{"compound": "O_i defect in amorphous In-Ga-Zn oxide, cation ratio In:Ga:Zn = 3:1:1", "system": "average over sites", "method": "DD-PBE0", "remark": "a learned potential made the glass; not checked against measurements, and a related check on crystals missed", "transition level ε(2-/0) measured down from the CBM [eV]": 0.95, "transition level ε(2-/0) measured from the VBM [eV]": 2.05}
{"compound": "GaN(10-10)-supported Al_5 cluster (bare support)", "system": "putative global minimum, unreacted with the surface", "method": "rev-vdW-DF2", "remark": "the same calculation in r2SCAN+rVV10 missed its lab check; the program warned about an electronic state", "dissociation energy for loss of one atom as an isolated adatom [eV]": 0.96}
{"compound": "beta-Si3N4", "space_group": "P63/m", "system": "C on Si's site next to Mg on Si's site, charge -1, C1 symmetry, local vibrational mode: the 2nd highest of 3 found about its light atoms", "method": "HSE06 at r²SCAN's lattice", "remark": "further local modes may be missing", "vibrational frequency in the harmonic approximation [cm-1]": 1240}
{"compound": "the gas-phase reaction Ru(EtCp)2 + H2 → Ru(EtCp)H + EtCpH", "method": "PBE0-D3(BJ)", "remark": "not checked against measurements; the saddle lies below the separated products; oxidative addition wasn't searched", "one-step enthalpic barrier at 298 K, measured from the isolated reactants [kJ mol⁻¹]": 268.7, "ΔS^‡ of the elementary step at 298 K and 1 bar, vs. separated reactants [J/(mol K)]": -98}
{"compound": "the reaction ring-C5* → CCCCC* on Ir(111)", "system": "ring-C5: a ring of bare carbon atoms", "method": "optB88-vdW//rev-vdW-DF2", "remark": "the same calculation in rev-vdW-DF2 missed its lab check", "forward barrier E_a,fwd, referenced to the adsorbed reactant [eV]": 0.18}
{"compound": "Rh", "space_group": "Fm-3m", "system": "in tension along [100], other stresses relaxed", "method": "r2SCAN", "remark": "run without spin, though a magnetic state lies lower at the highest stress; past the first instability in r2SCAN", "transverse strain perpendicular to the loading direction and to [010] at 12.5% tensile strain [%]": -3.0, "transverse strain perpendicular to the loading direction and to [010] at 15% tensile strain [%]": -3.6, "transverse strain perpendicular to the loading direction and to [010] at 17.5% tensile strain [%]": -4.2, "transverse strain perpendicular to the loading direction and to [010] at 20% tensile strain [%]": -4.7, "transverse strain perpendicular to the loading direction and to [010] at 22.5% tensile strain [%]": -5.1, "transverse strain perpendicular to the loading direction and to [010] at 25% tensile strain [%]": -5.5}
{"compound": "clean C54-TiSi2(001) surface", "system": "reaction Mo(MeCp)(CO)2(NO) → Mo(MeCp)(CO)2* + NO* (Mo(MeCp)(CO)2(NO) = dicarbonyl(methylcyclopentadienyl)(nitrosyl)molybdenum), 1.57 nm² of surface per supercell", "method": "r²SCAN+rVV10", "remark": "not checked against measurements; the slab has a lower form", "reaction energy to the adsorbed products, relative to the separated reactants [eV]": -5.42}
{"compound": "polar orthorhombic ZrO2 with Ti substituting for 25% of the cations", "system": "fully relaxed, one Zr24Ti8O64 special quasirandom structure (SQS), single-domain, x_1 along the long axis and x_3 along P, with P referenced to fluorite", "method": "r²SCAN+rVV10", "remark": "functionals disagree widely", "clamped-ion piezoelectric stress constant e33 [C/m2]": 0.57, "internal-strain contribution to the piezoelectric constant e33 [C/m2]": -4.58}